Computed values

crystal	space group	case	functional	calculated band gap E<sub>g</sub> [eV]
trigonal TiWN	P31m	+2.4% biaxial strain in the (0001) plane	DFT (PBE)	0.0
tetragonal Cu<sub>2</sub>In<sub>5</sub>	I4/mmm	at 6 GPa	DFT (PBE)	0.0